First-principles data

tetragonal (P42/nmc) HfO2 with La on 6.25% of the cation sites, Gd on 6.25% of the cation sites and compensating vacancies on 3.12% of the O sites, stress-free, one quasi-random Hf28La2Gd2O62 cell | DFT-LDA (remark: the same calculation in r2SCAN+rVV10 missed its lab check; the tetragonal cell is distorted, and is tetragonal only on average) | average clamped static dielectric constant 31.3 | lowest principal static dielectric constant at constant strain 23.1 | intermediate principal low-frequency dielectric constant at constant strain, ionic plus electronic 32.7 | maximum principal value of the clamped static dielectric tensor (constant strain) 38.1